First-principles data

SnGeSSe (space group #59), (100) face, d<sub>slab</sub> = 8.0 Å; DFT (r2SCAN); ionization potential: 4.79 eV
VTlCs<sub>2</sub>Se<sub>4</sub> (space group #121), (100) face, d<sub>slab</sub> = 4.2 Å; hybrid DFT (HSE06); ionization potential: 5.50 eV
TiZrO<sub>4</sub>, (110) thin film, ~7 Å thick ({100} of the parent tetragonal lattice), outermost O replaced by S; DFT (r2SCAN); ionization potential: 7.17 eV
BiTlNaRb, (11-20) thin film, around 11 Å in thickness, indices relative to the ordered structure's axes, outermost Na exchanged for K; DFT (PBEsol); ionization potential: 2.47 eV
Ni<sub>2</sub>TiZrGe<sub>2</sub> (space group #160), (11-20) face, d<sub>slab</sub> = 8.1 Å; r2SCAN+rVV10; ionization potential: 4.08 eV
Al<sub>2</sub>GaN<sub>3</sub>, (010) thin film, slab thickness ca. 14 Å, Miller indices {110} referred to the underlying cubic lattice; DFT (PBEsol); ionization potential: 5.83 eV
Cd<sub>2</sub>Mg<sub>2</sub>KAs<sub>3</sub> (space group #166), (11-20) face, d<sub>slab</sub> = 4.4 Å; DFT (r2SCAN); ionization potential: 4.44 eV
WTe<sub>2</sub> (space group #187), 2D sheet, 3-layer-thick film; LDA+SOC; ionization potential: 4.71 eV
Cd<sub>4</sub>MgSe<sub>5</sub> (space group #8), (010) face, d<sub>slab</sub> = 6.4 Å; hybrid DFT (HSE06); ionization potential: 6.26 eV
TaBa<sub>2</sub>Li<sub>3</sub>N<sub>4</sub> (space group #15), (001) face, d<sub>slab</sub> = 19.2 Å; DFT (PBEsol); ionization potential: 3.09 eV
SnCdO<sub>3</sub> (space group #11), (010) face, d<sub>slab</sub> = 11.4 Å; DFT (PBEsol); ionization potential: 6.02 eV
ZrHf<sub>3</sub>S<sub>2</sub>Se<sub>6</sub> (space group #6), 2D sheet, 1-layer-thick film; r2SCAN+D3(BJ); ionization potential: 6.04 eV
SiGe (space group P4122), (001) surface, 9.7 Å film, hydrogen-capped; optB86b-vdW; ionization potential: 5.00 eV
V<sub>2</sub>Pd<sub>3</sub>S<sub>8</sub>, P substituting for S (P<sub>S</sub>) (3-fold site) in a sheet, 3.12% P substitution; DFT (PBEsol) (remark: doubtful); ionization potential: 5.81 eV
In4S5Br, sheet, close pair; TM (remark: doubtful); ionization potential: 5.10 eV
TlNa<sub>4</sub>I<sub>5</sub> (space group #71), (100) face, d<sub>slab</sub> = 9.1 Å; HSEsol; ionization potential: 5.62 eV
MoW<sub>4</sub>S<sub>7</sub>Se<sub>3</sub> (space group #8), 2D sheet, 2-layer-thick film; DFT (LDA) (remark: doubtful); ionization potential: 5.63 eV
LaYBi2 (space group R-3m), (11-20) surface, 4.5 Å film; DFT (r2SCAN); ionization potential: 4.19 eV
Cd<sub>4</sub>S<sub>3</sub>Te (space group #8), (010) face, d<sub>slab</sub> = 4.2 Å; DFT (r2SCAN); ionization potential: 6.19 eV
Al<sub>2</sub>SiTe (space group #122), (110) face, d<sub>slab</sub> = 14.7 Å; r2SCAN+SOC; ionization potential: 5.10 eV
In2Ga3AsSb4 (space group Imm2), (100) surface, 8.7 Å film; DFT (PBEsol); ionization potential: 4.53 eV
SnSi<sub>6</sub>C (space group #8), (010) face, d<sub>slab</sub> = 3.6 Å; TM; ionization potential: 4.78 eV
AgLaOSe (space group #129), (101) face, d<sub>slab</sub> = 11.2 Å; DFT (r2SCAN); ionization potential: 3.20 eV
wolframite-type MoMgO<sub>4</sub> (space group #13), (010) face, d<sub>slab</sub> = 11.4 Å; hybrid DFT (HSE06); ionization potential: 7.93 eV
HgAg<sub>2</sub>GeS<sub>3</sub>Te (space group #8), (010) face, d<sub>slab</sub> = 12.0 Å; r2SCAN+D3(BJ); ionization potential: 5.88 eV
InAlN2 (space group Pna21), (100) surface, 8.6 Å film; TPSS; ionization potential: 5.22 eV
NiO2 (space group P63mc), sheet, 2 layers; HSE06+D3; ionization potential: 9.71 eV
LaSeCl (space group Pnma), (100) surface, 15.0 Å film; HISS; ionization potential: 6.62 eV
MnBaF<sub>4</sub> (space group #36), (010) face, d<sub>slab</sub> = 7.5 Å; r2SCAN+rVV10 (remark: not the ground state); ionization potential: 4.54 eV
Sr2AuBi, (110) film, about 8 Å thick, with Sb for the outermost Bi; hybrid DFT (HSE06); ionization potential: 3.13 eV
In<sub>2</sub>KClBr<sub>2</sub> (space group #139), (110) face, d<sub>slab</sub> = 12.9 Å; optB86b-vdW; ionization potential: 4.86 eV
Pb<sub>4</sub>S<sub>3</sub>Se (space group #11), (010) face, d<sub>slab</sub> = 10.5 Å; DFT (PBEsol); ionization potential: 4.53 eV